LDA gives SnGeSi2O8 in P2/m a computed Eg (direct) of 2.382 eV.
LDA (VWN) gives AlB3AsSb3 in Pmm2 a computed Eg (direct) of 0.574 eV.
r2SCAN+rVV10 gives Br6 Ca1 Th1 in #12 a computed Eg (direct) of 4.223 eV.
RS-DDH gives F4 H1 Li5 in #166 (+3% biaxial strain in the (0001) plane) a computed Eg (direct) of 9.213 eV.
HSE06 gives La3 O7 Ta1 in #63 (on the lattice of Y3TaO7) a computed Eg (direct) of 5.438 eV. Measurements on unstrained La3 O7 Ta1 (orthorhombic weberite, Cmcm) find a band gap of 4.6 eV.
HSE06 predicts that ordered Hg0.125Zn0.875S0.75Te0.25 in #156 (+3% biaxial strain in the (0001) plane) has a computed Eg (direct) of 1.084 eV.
HSE06 gives Al1 B4 N5 in #119 (+2% uniaxial strain along [110], other dimensions held) a computed Eg (direct) of 4.992 eV.
GW (G0W0@HSE06) predicts that CdZnTe2 in P3m1 has a computed Eg (direct) of 1.972 eV.